According to r2SCAN+rVV10, monoclinic La₆SnSb₅ [C2/m, no. 12] has a La 5d orbital occupancy per atom of 2.0, a La 4f orbital occupancy per atom of 0.1, a band center ε_4f − EF of occupied La states of -0.94 eV, a Sn 5s orbital occupancy per atom of 1.4, a band center ε_5s − EF of occupied Sn states of -6.22 eV and a Sn 5p orbital occupancy per atom of 3.0.

At the DFT-r2SCAN level, rhombohedral Y₂PSe [R-3m, no. 166] shows an Y 4d orbital occupancy per atom of 2.0, a P 3p orbital occupancy per atom of 4.0, a band center ε_3p − EF of occupied P states of -3.41 eV, a Se 4p orbital occupancy per atom of 4.7 and a band center ε_4p − EF of occupied Se states of -4.71 eV.

According to DFT-r2SCAN, monoclinic Sr₂Pt₂Al [C2/c, no. 15] has a Pt 5d orbital occupancy per atom of 9.3, a band center ε_5d − EF of occupied Pt states of -3.29 eV, an Al 3p orbital occupancy per atom of 2.5 and a band center ε_3p − EF of occupied Al states of -2.69 eV.

According to r2SCAN+rVV10, triclinic C₁₅H₁₅Cl₂N₃O₄ [P-1, no. 2] has a C 2p orbital occupancy per atom of 2.6, a centroid of the occupied C 2p PDOS (E_VBM = 0) of -5.39 eV, a H 1s orbital occupancy per atom of 0.7, a centroid of the occupied H 1s PDOS (E_VBM = 0) of -5.58 eV, an O 2p orbital occupancy per atom of 4.3 and a centroid of the occupied O 2p PDOS (E_VBM = 0) of -4.32 eV.

At the DFT-r2SCAN level, cubic BaGa₄Sn₁₂ [Im-3, no. 204] shows a Ba 5p orbital occupancy per atom of 6.0, a band center ε_5p − EF of occupied Ba states of -14.34 eV, a Ga 4s orbital occupancy per atom of 1.2, a band center ε_4s − EF of occupied Ga states of -6.67 eV, a Ga 4p orbital occupancy per atom of 2.3 and a band center ε_4p − EF of occupied Ga states of -3.80 eV.

According to DFT-r2SCAN, orthorhombic Hf₂O(PO₄)₂ [Cmce, no. 64] has a Hf 5d orbital occupancy per atom of 1.7, a centroid of the occupied Hf 5d PDOS (E_VBM = 0) of -3.57 eV, a P 3p orbital occupancy per atom of 1.0, a centroid of the occupied P 3p PDOS (E_VBM = 0) of -5.30 eV, an O 2p orbital occupancy per atom of 5.0 and a centroid of the occupied O 2p PDOS (E_VBM = 0) of -2.83 eV.

According to DFT-r2SCAN, orthorhombic CoZnSn [Cmcm, no. 63] has a Sn 5p orbital occupancy per atom of 3.1 and a band center ε_5p − EF of occupied Sn states of -3.78 eV.

At the DFT-r2SCAN level, tetragonal Zr₂CuIn [I4/mmm, no. 139] shows a Zr 4d orbital occupancy per atom of 3.1, a band center ε_4d − EF of occupied Zr states of -1.52 eV, a Cu 3d orbital occupancy per atom of 9.7, a band center ε_3d − EF of occupied Cu states of -3.44 eV, an In 5s orbital occupancy per atom of 1.1 and a band center ε_5s − EF of occupied In states of -6.36 eV.